First-principles data

NaGaTe2 in I-42d, tetragonal by r²SCAN+rVV10 → formation energy from the elements -0.69 eV/atom
Sr3LaTi4N8 in Cmm2 by r2SCAN meta-GGA → energy above the convex hull of competing phases 26 meV per atom, total DOS at the Fermi energy 0.25 per eV per atom
MgAl2 in Fd-3m, cubic by r2SCAN meta-GGA → shear modulus μ 33 GPa, Young's modulus 85 GPa
NaSi2As3 in Cc by r2SCAN meta-GGA → bulk modulus B 50 GPa
Sm2IrO6 in I4_1/a, tetragonal by r2SCAN meta-GGA (remark: 4f moments left out) → largest atomic magnetic moment 1.11 μ_B, spontaneous magnetization 0.00 T, energy gain of the FM state over the most stable alternative spin configuration -39 meV per magnetic atom
GeO2 in I4_1/amd, tetragonal by r2SCAN meta-GGA → formation energy from the elements -1.74 eV/atom; vs measured: GeO2 (amorphous): formation enthalpy = -128.4 kcal/mol, or -1.856 eV/atom (298 K)
Tl2ZnSiTe4(110) slab in I-42m, tetragonal by r²SCAN+rVV10 (remark: may be polar) → γ_surf 0.57 J m-2
SrCaYCu2Si2S in R3m by r2SCAN meta-GGA → density 4.22 g/cm³, energy above the convex hull of competing phases 20 meV per atom, crystal binding energy relative to isolated atoms 4.55 eV/atom, total DOS at the Fermi energy 0.18 per eV per atom